Simulation summary

Calculations on the reaction In(CH3)2* → InCH3* + CH3(g) (desorption of a radical) at a surface P atom on otherwise clean InP(110) (1.47 nm² cell) with HSE06-D3(BJ)//r2SCAN+rVV10 (remark: not checked against measurements; includes a rearrangement of the surface) yield an energy cost of desorption of 2.44 eV.
With TASK, we obtain for a Ge vacancy near the interface of SiO2 on Ge(001) (2.0 Å into the Ge from interface 1, at a site bonded to 4 Ge) (remark: one site in one model; not converged with the cell's size; the same calculation in HSE06 missed its lab check) an effective correlation energy U for defect charge q = -1 of 0.26 eV, an effective correlation energy U for defect charge q = -2 of 0.86 eV and an effective correlation energy U for defect charge q = -3 of 0.19 eV.
Calculations on a free-standing 1.14 nm thick (110) film of Cu (Fm-3m) (9 atomic layers, with 5.5 Cl atoms/nm² adsorbed in an ordered layer on the top face, 300 K, current along [1-10]) with RPBE on rescaled r2SCAN geometries (remark: not checked against measurements) yield a G$_{ball}$/W of 13.2 G₀/nm, a Sharvin conductance per unit area of 0.873 ×10¹⁵ S/m², a (G$_{bal}$/A)/(G$_{bal}$/A)_bulk of 0.780, a σ/σ$_{bulk}$ (same constant τ) of 0.581 and a ballistic conductance relative to the clean film along the same crystal direction of 0.763.
Calculations on aqueous Si-Ge scission with HF$_{2}$⁻ as the etching species (SiH$_{2}$(GeH$_{3}$)-GeH$_{3}$ cluster for SiGe) (plus 6 explicit H2O, etchant conc. 1 M, proceeding associatively) with ωB97M-V/SMD//B3LYP-D4 (remark: this method missed its lab check) yield an electronic energy of the post-reaction complex with respect to the separated reactants of -92.9 kJ mol⁻¹.
Calculations on the etch step *InF + HF(g) → *InF-F + H (on 1 O) (HF splitting its H-F bond; once the site has reacted with 1 HF) on bare (111) surface of cubic bixbyite In$_{2}$O$_{3}$ (lateral cell size: 1.78 nm²) with r2SCAN+rVV10 (remark: not checked against measurements) yield an energy of adsorption before reaction (negative = favourable) of -1.17 eV and a ΔE (separated reactants → product) of -1.27 eV.
Calculations on the surface reaction MoF$_{5}$_ads → MoF$_{4}$_ads + F_ads on Mo(110) with 14.3 × 10¹⁴ cm⁻² of preadsorbed Al (periodic surface cell of 1.12 square nanometres) with harmonic transition-state theory on optB88-vdW//rev-vdW-DF2 (remark: the same calculation in rev-vdW-DF2 missed its lab check on clean surfaces' barriers; may be too fast, as any rise to the separated fragments isn't counted) yield a log10 of the reaction probability per gas-surface collision at 300 °C of 0.0.
Calculations on an O atom (neighbours Ga at 1.84 Å (which has 5 O), Ga at 1.87 Å (5 O), In at 2.09 Å (4 O)) in underdense amorphous InGaZnO$_{4}$ of density 4.75 g/cm³ (pristine structure from quench run 7, 1 eV line broadening, absolute energy scale set by the measured peak of ZnO) with LAK with a full core hole on r2SCAN geometries (remark: such values missed their lab check; a learned potential made the glass) yield an oxygen K-edge photoabsorption onset (defined by σ reaching 0.25 Mb) of 532.17 eV, a centroid energy of the O K-edge absorption spectrum between 528 and 548 eV of 539.13 eV, a location of the 1st of 3 maxima in the O K-edge absorption cross-section of 534.9 eV, a hν at the 2nd of 3 O K-edge absorption maxima of 540.1 eV and an oxygen K-edge NEXAFS peak position (3rd peak out of 3) of 545.1 eV.
With DFT-HSE06, we obtain for a substitutional vanadium impurity at the silicon site in β-Si$_{3}$N$_{4}$ (P6$_{3}$/m, no. 176) (charge -1, spin 1, about Cs symmetry, nucleus: N with 2 Si at 1.69 Å and 1 V at 1.94 Å, 1.94 Å from the atom with the most spin) a smallest-magnitude principal value of the ¹⁴N hyperfine tensor of -4.42 MHz, a ¹⁴N principal hyperfine coupling constant (middle by magnitude) of -4.72 MHz, an A(¹⁴N) principal value (largest in magnitude) of -4.73 MHz and a core-polarization correction to the ¹⁴N Fermi-contact hyperfine coupling of -0.07 MHz.
With DFT-r2SCAN, we obtain for a free-standing 1.12 nm thick (0001) film of Re (P63/mmc) (5 atomic layers) (remark: this method missed its lab check on elements' work functions) a workfunction ϕ of 5.06 eV.
With r2SCAN+rVV10, we obtain for the reaction O-H* + AlMeCl2 → O-AlCl2* + CH4 (first ligand exchange) on hydroxylated Al$_{2}$O$_{3}$(0001) of the α phase, with 15.3 bridging OH groups per nm² (computational cell spanning 1.37 nm^2) a TS bond length of the new H-C bond of 1.48 Å, a TS bond length of the new Al-O bond of 1.99 Å, a TS bond length of the scissile O-H bond of 1.18 Å, a TS bond length of the scissile Al-C bond of 2.12 Å and a transition-state ν$_{imag}$ (lower bound) of 1108 cm-1.
Calculations on an O atom (bonded to 4 In; 2.25 Å from the defect) at interstitial H (charge +1; as a hydroxyl; nearest metals Zn at 2.5 Å, In at 2.6 Å, In at 2.7 Å, In at 2.9 Å and In at 3.1 Å) in In-Zn-O in the amorphous phase (In:Zn at. ratio 5:1) with DFT-r2SCAN (remark: such values missed their lab check; a learned potential made the glass) yield a ¹⁷O quadrupole coupling C_Q (eQV_zz/h) of -2.38 MHz and an electric field gradient asymmetry parameter of 0.40.
With r2SCAN+rVV10//rev-vdW-DF2, we obtain for H$_{2}$O$_{2}$* → 2 OH* on CH$_{2}$CHCH$_{2}$-precovered Rh(111) (3.0 CH$_{2}$CHCH$_{2}$/nm²) (periodic surface cell of 1.01 square nanometres) (remark: the same calculation in rev-vdW-DF2 missed its lab check on clean surfaces' barriers; the slab's lower magnetic state isn't used; the clean surface's value is doubtful) a ΔE$_{a}$,app (covered − clean), with gas-phase reference states of 0.10 eV.